Simulation summary

When one boron atom introduced into the amorphous Ru₅₀Ta₅₀ structure (ensemble average over cells, no zero-point contribution) is calculated with PBEsol on rescaled r²SCAN geometries (remark: not checked against measurements; one hop may have a higher saddle; an unconverged hop may be higher; a learned potential made the glass), the activation energy of permeation (per atom, from α-rhombohedral B) is 0.64 eV and the activation energy of diffusion is 2.00 eV.

We ran r²SCAN on one oxygen atom introduced into the amorphous Ni₅₅W₄₅ structure (in one cell, at the highest saddle of the easiest endless path, with nearby atoms W 1.99, W 2.00, W 2.03, Ni 2.28, W 2.39 Å away, without zero-point energy) (remark: not checked against measurements; for H in metallic glasses such barriers are mostly above the measured ones; a learned potential made the glass) and found that its activation energy of permeation (per atom, from triplet O2 gas) is -0.47 eV and its activation energy of diffusion is 1.88 eV.

When one hydrogen atom introduced into the amorphous Ti₄₇N₃₃O₂₀ structure (in one cell, at the highest saddle of the easiest endless path, with nearby atoms O 1.24, N 1.37, Ti 2.08, Ti 2.33 Å away, without zero-point energy) is calculated with PBEsol on rescaled r²SCAN geometries (remark: not checked against measurements; for H in metallic glasses such barriers are mostly above the measured ones; a learned potential made the glass), the activation energy of permeation (per atom, from H2 gas) is 0.85 eV and the activation energy of diffusion is 1.38 eV.

When one bromine atom introduced into the amorphous Ti₄₂Si₈N₅₀ structure (ensemble average over cells, no zero-point contribution) is calculated with PBEsol on rescaled r²SCAN geometries (remark: not checked against measurements; an unconverged hop may be higher; leaves out a cell with no converged saddle; for H in metallic glasses such barriers are mostly above the measured ones; a learned potential made the glass), the activation energy of permeation (per atom, from Br2 gas) is 3.22 eV.

We ran RPBE on rescaled r²SCAN geometries on an extra B atom in amorphous Ti35Al15N50 (in one cell, at the highest saddle of the easiest endless path, with nearby atoms N 1.37, Ti 2.00, Ti 2.06, Ti 2.18, Ti 2.40 Å away, without zero-point energy) (remark: not checked against measurements; for H in metallic glasses such barriers are mostly above the measured ones; a learned potential made the glass) and found that its activation energy of permeation (per atom, from α-rhombohedral B) is 2.68 eV.

We ran RPBE on rescaled r²SCAN geometries on one carbon atom introduced into the amorphous Ru₇₂B₂₈ structure (in one cell, at the highest saddle of the easiest endless path, with nearby atoms Ru 1.92, Ru 1.96, Ru 2.01, Ru 2.03, Ru 2.05 Å away, without zero-point energy) (remark: not checked against measurements; for H in metallic glasses such barriers are mostly above the measured ones; a learned potential made the glass) and found that its activation energy of permeation (per atom, from diamond) is 1.87 eV.

We ran RPBE on rescaled r²SCAN geometries on one oxygen atom introduced into the amorphous W₃₉Si₂₃N₃₈ structure (ensemble average over cells, no zero-point contribution) (remark: not checked against measurements; a cell of the glass isn't fully settled; the settled glass's own saddles weren't calculated, which makes the barrier unsure; a lower path may have been missed; for H in metallic glasses such barriers are mostly above the measured ones; a learned potential made the glass) and found that its activation energy of permeation (per atom, from triplet O2 gas) is -0.06 eV.